Simulation summary

crystal	symmetry	method	volume [Å³/atom]
Zr2MoRu5B2	P4/mbm	r2SCAN	13.6
CrCoRuSi	F-43m	r2SCAN	11.9